{"formula": "YAgAuIn intermetallic", "sg": "F-43m", "xc": "r²SCAN", "remark": "metallic, and in good metals electrons carry most of the heat", "Wiedemann–Franz electronic thermal conductivity at room temperature [W/(m K)]": 32, "Pugh ratio (K/G)": 3.56, "vl [km/s]": 3.59, "speed of sound (transverse waves) [km/s]": 1.62, "average sound velocity [km/s]": 1.83, "Debye temp. [K]": 198, "glass limit of κ_lat [W/(m K)]": 0.50}